{"compound": "ZnHg2CdS4", "space_group": "C2, No. 5", "method": "SevenNet-0 (machine-learned potential)", "mean atomic volume [Å^3/atom]": 25.1}
{"compound": "Zr4SiC5", "space_group": "R3m", "method": "r²SCAN+rVV10", "mean atomic volume [Å^3/atom]": 15.1}
{"compound": "Ti3Mo5", "space_group": "P4/mmm", "system": "+2.4% biaxial strain in the (110) plane", "method": "r²SCAN+SOC", "mean atomic volume [Å^3/atom]": 16.0}
{"compound": "BiAs2GaSe2Te4", "space_group": "Pm, No. 6", "method": "r²SCAN+rVV10", "mean atomic volume [Å^3/atom]": 28.2}
{"compound": "C2H2N2S", "space_group": "Pnma, No. 62", "system": "4 GPa", "method": "rVV10", "mean atomic volume [Å^3/atom]": 11.2}
{"compound": "Cu2Pt2Zr3Hf5", "space_group": "Cm, No. 8", "system": "6 GPa", "method": "DFT (r2SCAN)", "mean atomic volume [Å^3/atom]": 18.5}
{"compound": "Co7Rh5", "space_group": "P3m1, No. 156", "method": "DFT (PBEsol)", "mean atomic volume [Å^3/atom]": 12.0}
{"compound": "Zn6S5Se", "space_group": "P31m, No. 157", "method": "PET-OMat-S (machine-learned potential)", "mean atomic volume [Å^3/atom]": 20.8}